{"compound": "T-phase (P42/nmc) ZrO₂ (112) film with 8 layers of metal ions and vacuum on both sides", "system": "orientation referred to a 3.6 Å × 3.6 Å × 5.2 Å cell, in-plane strain εxx = εyy = -3%, uncovered faces", "method": "one-shot HSE06 on r2SCAN+rVV10 orbitals and geometries", "remark": "not checked against measurements", "ΔE_bulk of the parent crystal at the same strain vs. the strain-free m-phase (P21/c) [meV per cation]": 150.8}
{"compound": "T-phase (P42/nmc) Hf₀.₅Zr₀.₅O₂ (101) film with 5 layers of metal ions and vacuum on both sides", "system": "(hkl) in the 3.6 × 3.6 × 5.2 Å cell setting, Hf/Zr ordered in alternate planes, in-plane εxx = εyy = +1.5%, no adsorbates", "method": "r2SCAN on r2SCAN+rVV10 geometries", "remark": "not checked against measurements", "ΔE_bulk of the parent crystal at the same strain vs. the strain-free m-phase (P21/c) [meV per cation]": 120.0}